Computed values

Formula & Symmetry & Functional & Remark & Formation enthalpy [eV/atom] \\
\hline
orthorhombic Ti4NiCu3 & Pmm2 & r2SCAN meta-GGA & - & -0.19 \\
tetragonal Hf4Ta4TeSe3 & I4mm & r²SCAN+SOC & doubtful: it includes the strain energy of another functional's geometry & -0.76 \\
MnAu8Cu2 & C2/m & PET-OMat-S (machine-learned potential) & - & -0.06 \\
monoclinic Sr2Ca3Zn2 & C2/m & PET-MAD-S 1.6 (machine-learned potential) & - & -0.12 \\
hexagonal Ti4SnN2O & P-6m2 & r2SCAN meta-GGA & - & -1.73 \\
rhombohedral FrKI2 & R-3m & PET-MAD-S 1.6 (machine-learned potential) & - & -1.81 \\
Pd2Ni6N & Fm-3m & DFT (PBEsol) & - & 0.01 \\
cubic Ti6Ga2O & Fm-3m & r2SCAN meta-GGA & - & -0.96 \\
SrHfIr2Al & I-4m2 & optB88-vdW & doubtful: it includes the strain energy of another functional's geometry & -0.86 \\
Mg2B & C2/m & HSE06 hybrid DFT & doubtful: it includes the strain energy of another functional's geometry & -0.05 \\
Mo3ZrS6Te2 & Imm2 & PET-MAD-S 1.6 (machine-learned potential) & doubtful: it includes the strain energy of another functional's geometry & -0.95 \\
BaMgSeSO8 & R3 & r²SCAN+D3(BJ) & doubtful: it includes the strain energy of another functional's geometry & -2.01 \\